Computed values

Compound, System, Theory, Remark, Energy of mixing from Hf3TiS8 and Zr3TiS8 as such sheets [meV/atom]
TiZrHf2S8, ultrathin sheet, SCAN, doubtful: it includes the strain energy of another functional's geometry, 0.86